First-principles data

## TeI6 in P-1
r2SCAN+rVV10 results
net spin moment: 0.00 μB/atom

## Ba4S3Cl2 in R-3m
r²SCAN results
calculated Eg: 3.03 eV